FeSn in P6/mmm, on the lattice of FeGe / MS2 / magnetic moment per atom: 0.65 μB per atom
Co3 Mn1 Ni2 in Amm2 / DFT (PBEsol) / magnetic moment per atom: 0.68 μB per atom